monoclinic Na₃VBr₆(100) surface (C2, #5) (slab thickness = 13.4 Å) was studied in DFT (PBEsol), where its magnetization M equals 0.20 μ_B/atom.
A (0001)-oriented slab of Mn₂Ga₂Sn (around 15 Å in thickness, indices relative to the ordered structure's axes) was studied in WC, where its magnetization M equals 1.02 μ_B/atom.